Q: What does HSE06+SOC give for AgLa2OP2 in C2/m?
A: The undoped carriers of each sign (300 K) is 3.4e+14 per cm³, the undoped carriers of each sign (600 K) is 2.4e+17 per cm³ and the undoped carriers of each sign (900 K) is 2.9e+18 per cm³.

Task: estimate the r²SCAN result for Bi2O3 in P21/c.
Answer: static dielectric constant 46.8
In experiments on Bi2O3 (amorphous), the static permittivity is 62 (ac value).